Simulation summary

| crystal | case | functional | remark | ΔE_mix vs. isostructural 2D TaS2 and 2D NbS2 [meV atom⁻¹] |
|---|---|---|---|---|
| TaNbS4 | sheet | PET-OMat-S (machine-learned potential) | doubtful: the cell and its end members may not have kept one structure | -4.541 |
| ordered Ta0.25Nb0.75S2 | sheet | SevenNet-l3i5 (machine-learned potential) | doubtful: the cell and its end members may not have kept one structure | -1.954 |